At the harmonic transition-state theory on optB88-vdW//rev-vdW-DF2 level, CH<sub>3</sub>CH<sub>2</sub>OH* dissociation to CH<sub>2</sub>CH<sub>2</sub>OH* + H* on CO/Rh(111) with 9.9 CO species/nm² (periodic surface cell of 1.01 square nanometres) (remark: the same calculation in rev-vdW-DF2 missed its lab check on clean surfaces' barriers; any barrier to entering the layer is left out) shows a log10 of the reaction probability per collision from the gas (300 °C, if the layer doesn't block it) of -7.4.
At the harmonic transition-state theory on RPBE//rev-vdW-DF2 level, the reaction Ru(PhEt)(chd)* → Ru(cyclo[C(CHCH3)CHCHCHCHCH])(chd)* + H* on Ru(0001) precovered with 5.0 O per nm² (1.59 nm² cell, PhEt: ethylbenzene, chd: 1,3-cyclohexadiene) (remark: any barrier to entering the layer is left out; may be too fast, as any rise to the separated fragments isn't counted) shows a log10 of the reaction probability per collision from the gas (300 °C, if the layer doesn't block it) of -15.5.
At the harmonic transition-state theory on optB88-vdW//rev-vdW-DF2 level, the loss of one F atom from adsorbed MoF<sub>6</sub> to the Mo(110) surface, leaving MoF<sub>5</sub>* and F*, at a fluorine precoverage of 10.7 atoms per nm² (periodic surface cell of 1.12 square nanometres) (remark: the same calculation in rev-vdW-DF2 missed its lab check on clean surfaces' barriers; the layer has a lower arrangement that the search missed; the layer rearranges into a higher form than its reference, and a lower one may exist; any barrier to entering the layer is left out; DFT didn't follow the whole path; may be too fast, as any rise to the separated fragments isn't counted) shows a log10 of the reaction probability per collision from the gas (300 °C, if the layer doesn't block it) of 0.0.
According to harmonic transition-state theory on RPBE//rev-vdW-DF2, the reaction O2* → 2 O* on Ir(111) precovered with 2.9 PF3 per nm² (1.03 nm² cell) (remark: any barrier to entering the layer is left out) has a log10 of the reaction probability per collision from the gas (300 °C, if the layer doesn't block it) of 0.0.
According to harmonic transition-state theory on rev-vdW-DF2, the reaction Al(CH3CH(CH2)CH3)3* → Al(CH3CH(CH2)CH3)2* + CH3CH(CH2)CH3* on Al-terminated θ-CuAl2(001) precovered with 1.1 acac per nm² (1.83 nm² cell, acac: acetylacetonate) (remark: this method missed its lab check on clean surfaces' barriers; the barrier may be too high, as the path starts above the reactants' lowest state; the layer rearranges into a higher form than its reference, and a lower one may exist; may be too fast, as any rise to the separated fragments isn't counted) has a log10 of the reaction probability per collision from the gas (300 °C, if the layer doesn't block it) of 0.0.
At the harmonic transition-state theory on optB88-vdW//rev-vdW-DF2 level, the decomposition of SiH<sub>2</sub>I<sub>2</sub>* to SiH<sub>2</sub>I* + I* over silicon-terminated tetragonal MoSi<sub>2</sub>(112) with preadsorbed oxygen (12.1 atoms/nm²) (periodic surface cell of 1.24 square nanometres) (remark: the same calculation in rev-vdW-DF2 missed its lab check on clean surfaces' barriers; the layer has a lower arrangement that the search missed; the barrier may be too high, as the path starts above the reactants' lowest state; the surface itself rearranges; the layer rearranges into a higher form than its reference, and a lower one may exist; may include a further rebuilding of the surface) shows a log10 of the reaction probability per collision from the gas (300 °C, if the layer doesn't block it) of -32.3.